Calculated properties

Calculations on Zn2GeSiN4 (Pc) with HSE06@PBE yield a theoretical energy band gap of 4.11 eV. With rVV10, we obtain for orthorhombic cupric sulfide (CuS) (Pmmn, orthorhombic) a density of states within about 0.2 eV of the Fermi energy of 0.592 states/eV per atom and an average Fermi velocity of 4.198 10⁵ m/s. With PW91, we obtain for monoclinic Li₃As₂SbO₆ (C2/m, monoclinic) a harmonic average of the effective mass of holes over crystal directions of 1.442 m_0. Calculations on triclinic YLuAl₆O₁₂ (P1, triclinic) with GGA-PBE yield a CBM effective mass of 0.38 m_0. Calculations on cubic cesium cadmium tribromide (keeping the CsGeBr₃ lattice) with r²SCAN yield an average distance from each atom to its closest neighbor of 3.008 Å and an average Cd-site bond length (6 nearest neighbors) of 2.778 Å. Calculations on tetragonal TiCo₂Ni (P4/mmm, tetragonal) (biaxially strained by -1.6% in the (100) plane) with EAM (force field) yield a volume per atom of 12.4 Å3/atom. Calculations on a 2D slab of Ga₂TeSe with GGA-PBEsol yield a harmonic average of the effective mass of holes over crystal directions of 0.185 m_0 and an average in-plane Young's modulus of the sheet of 63.33 N/m. With LDA, we obtain for GeVCSn (R3m) (at 8 GPa) a density of states within about 0.2 eV of the Fermi energy of 0.545 states/eV per atom and an average Fermi velocity of 5.429 10⁵ m/s. With PET-OMAD-S (machine-learned potential), we obtain for tetragonal NaYBi₆ (P4/mmm, tetragonal) a Voigt–Reuss–Hill shear modulus of 13.64 GPa, an E_Hill of 37.56 GPa, a c11 of 60.99 GPa, a c12 of 44.36 GPa, a c13 of 46.43 GPa and a c33 of 62.42 GPa. Calculations on orthorhombic Zr₃TiSe₈ (Amm2, orthorhombic) with GGA-PBE yield a lowest optical phonon frequency at Γ (imaginary shown as negative) of -60.75 1/cm. Calculations on rhombohedral Ru₄Co₃ (R-3m, rhombohedral) with GGA-PBE yield a magnetization M of 0.38 Bohr magnetons per atom. With r2SCAN+rVV10, we obtain for tetragonal germanous oxide (GeO) (P4/nmm, tetragonal) (P = 1.5 GPa) (remark: without LO-TO splitting) a highest-frequency Γ mode without LO–TO splitting of 530 1/cm. Calculations on monoclinic ScInAlN₃ (C2/m, monoclinic) with GGA-PBEsol (remark: doubtful) yield a harmonic average of the effective mass of holes over crystal directions of 0.526 m_0. Calculations on MgCd2CuO4 (R3m) with CHGNet 0.3.0 (machine-learned potential) yield a bulk elastic modulus of 93 GPa. Calculations on trigonal Zn₈S₅Se₃ (P3m1, trigonal) (biaxially strained by +3% in the (0001) plane) with PBE+D3(BJ) yield a volume per atom of 21.6 Å3/atom. With PBE+U, we obtain for orthorhombic PbV₂O₄ (Cmmm, orthorhombic) a largest local spin magnetic moment μ_spin of 1.900 μ_B.